AM05 gives Ca3V2O8 (No. 5) a m_e* of 2.26 m_e.

HSE gives NaLiV2Se3S (No. 12) ((001) in-plane biaxial strain of +3%) a m_e* of 0.54 m_e.

GGA-PBEsol predicts that Cd3HgZn4Se8 (No. 160) (pressure: 4.5 GPa) (remark: doubtful: the gap is so narrow that the bands may be inverted) has a m_e* of 0.05 m_e.

rev-vdW-DF2 gives SO2 (No. 41) ([010] axis strained by +2%, remaining dimensions unchanged) a m_e* of 2.60 m_e.

r2SCAN+D3(BJ) gives C9H5N (No. 2) ((001) in-plane biaxial strain of +0.75%) a m_e* of 2.05 m_e.

GGA-PBEsol gives SrCaSnPbTe4 (No. 10) (+1% [010] uniaxial strain) a m_e* of 0.18 m_e.

r2SCAN+SOC predicts that Cs2InBr5 (P4/mmm) (on the lattice of Cs2InCl5) has a m_e* of 0.43 m_e.

r²SCAN gives Mg2HfTiN4 (No. 2) (P-1 ordered phase) (remark: doubtful: the cells may differ in a second way, such as a distortion that only some of them made, so their differences needn't come from the stated change) a m_e* of 0.45 m_e.

LDA predicts that C2F3N (Cmc21) (at 3 GPa) has a m_e* of 2.34 m_e.

r²SCAN predicts that RbKZnTe (F-43m) has a m_e* of 0.42 m_e.

rVV10 gives C10H18 (No. 14) (pressure: 1.5 GPa) a m_e* of 1.60 m_e.

HSEsol gives half-Heusler TiNiGe (F-43m) a m_e* of 0.63 m_e.

HSE06+D3 gives C14H8O2 (No. 14) (pressure: 1 GPa) a m_e* of 2.51 m_e.

r²SCAN gives BaSr2Ti3O9 (No. 164) (+2.4% [11-20] uniaxial strain) (remark: doubtful: the result may have an error that comes from the set-up or the analysis) a m_e* of 0.62 m_e.

GLLB-SC predicts that Na3Ba3Sb2Bi (No. 189) (pressure: 3 GPa) has a m_e* of 0.29 m_e.

HSE predicts that NpF3 (P63/m) has a m_e* of 1.06 m_e.

rMS-RPBEl predicts that InAl3STe5 (No. 8) (pressure: 1.5 GPa) (remark: doubtful) has a m_e* of 0.28 m_e.

GGA-PBEsol predicts that Cd2Zn5S4Se3 (No. 160) has a m_e* of 0.11 m_e.

r2SCAN+rVV10 gives Pb4Bi4Se5Te5 (No. 6) a m_e* of 0.22 m_e.

HSE predicts that CNAS (Ca3Al3Si2NbO14) (remark: doubtful) has a m_e* of 2.72 m_e.

rev-vdW-DF2 gives BiS2 (No. 12) (+0.8% [001] uniaxial strain) a m_e* of 0.38 m_e.

GGA-PBEsol predicts that NaSrHfNbO6 (No. 216) ((001) in-plane biaxial strain of +3%) has a m_e* of 0.51 m_e.

GGA-PBEsol gives CaCu2GeS4 (No. 121) a m_e* of 0.22 m_e.

r2SCAN+D3(BJ) gives Te2O2SeS (Pm) (+2% biaxial strain in the (001) plane) a m_e* of 0.27 m_e.